HSE06 hybrid DFT run on α-Al₂O₃, Mg-Zr pair (Mg(Al)–Zr(Al)), energetically preferred configuration in each charge state (remark: not checked against measurements) finished: transition level above valence band (0/-1) = 6.58 eV, pressure coefficient of the transition level's height above the valence band (0/-1) = 15 meV/GPa, pressure coefficient of the transition level's depth below the conduction band (0/-1) = 36 meV/GPa
r2SCAN ΔSCF on HSE06 geometries run on bilayer of a-Al₂O₃ on top of a-SiO₂, O atom (bonded to 3 Al at 1.74 to 1.91 Å; 3.6 Å from the defect's centre; 1.5 Å into the amorphous Al2O3 from the interface) at an O vacancy with added 2 F (charge 0; 0.2 Å into the amorphous Al2O3 from the interface) in a stack (remark: atoms' shifts narrowly missed their lab check; one small model of the interface) finished: core-level O 1s binding-energy shift (relative to the same atom without the defect) = -0.40 eV